Computed values

formula  space group  system  method  remark  formation energy from the elements [eV atom⁻¹]  expt.
Pb2MgSi2O7  P-421m  -  TM  -  -2.37  -
PbCd3S2Se2  R3m  -  r²SCAN  -  -0.66  -
Sn<sub>3</sub>SSe<sub>3</sub>Te<sub>2</sub>  P3m1, trigonal  P3m1 order with 12% unlike pairs  r²SCAN+D3(BJ)  -  -0.32  -
ordered Cd<sub>0.2</sub>Zn<sub>0.8</sub>O  Immm, orthorhombic  -  PBEsol  -  -1.26  -
HfSc3Ru6Ni2  R3m  -  SOGGA11  -  -0.44  -
Ta4VMn5  P4/mmm  -  MACE-MPA-0 (machine-learned potential)  -  -0.28  -
Hf2MnPt9  P4/mmm  spins ferromagnetic  mBEEF  doubtful: it includes the strain energy of another functional's geometry  -1.00  -
rhombohedral Sb<sub>2</sub>Se<sub>3</sub>  R-3m, rhombohedral  -  LDA  doubtful: it includes the strain energy of another functional's geometry  -0.25  Sb2Se3 (Pnma): formation enthalpy = -30.5 kcal/mol (298 K, high-temperature calorimetry)
Hf8V3CrIr4  Pm-3m  -  PET-OMat-S (machine-learned potential)  -  -0.47  -
Zn<sub>3</sub>La<sub>5</sub>  P6<sub>3</sub>/mcm, hexagonal  -  SevenNet-0 (machine-learned potential)  -  -0.22  -
CoRu<sub>4</sub>Zr<sub>5</sub>  P4/mmm, tetragonal  -  PBEsol  -  -0.57  -
C<sub>4</sub>F<sub>6</sub>  R-3m, rhombohedral  -  r²SCAN+rVV10  doubtful: it includes the strain energy of another functional's geometry  -1.14  -
CuCoMnV  Pmmm, orthorhombic  -  r²SCAN  doubtful  -0.07  -
GeGaPSe  P3m1  -  PET-OMat-S+D3(BJ) (machine-learned potential)  -  -0.27  -
BiIn<sub>2</sub>As  P-4m2, tetragonal  -  RPA@r²SCAN  -  -0.11  -
Na2CdGeSe3Te  Cm  -  PBEsol  -  -0.58  -
Cu<sub>2</sub>YbBaSe<sub>2</sub>F<sub>2</sub>  P4mm, tetragonal  -  PBEsol  -  -2.14  -
CoMoNb<sub>2</sub>  P4/mmm, tetragonal  -  RPA@PBEsol  doubtful: it includes the strain energy of another functional's geometry  -0.07  -
GaAl<sub>2</sub>S<sub>3</sub>  C2/m, monoclinic  -  r²SCAN  doubtful: it includes the strain energy of another functional's geometry  -0.93  -
Cr3FeAl4  P4/mmm  -  mBEEF  not the ground state  -0.20  -
C<sub>24</sub>H<sub>14</sub>N<sub>2</sub>O<sub>2</sub>Te<sub>2</sub>  P2<sub>1</sub>/c, monoclinic  -  PBEsol  doubtful: it includes the strain energy of another functional's geometry  0.02  -
Ag2ZnGeS4  I-42m  -  PET-OMAD-S (machine-learned potential)  -  -0.37  Ag2ZnGeS4 (phase not stated): formation enthalpy = -449.2 kJ/mol (298.15 K, from equilibrium with GeS, GeS2 and ZnS, extrapolated from about 500 K, EMF of galvanic cells)
ordered EuS<sub>0.5</sub>Te<sub>0.5</sub>  P4/mmm, tetragonal  -  PBEsol  -  -1.86  -
AlRu<sub>12</sub>Si<sub>3</sub>  P4/mmm, tetragonal  -  HSE06  -  0.05  -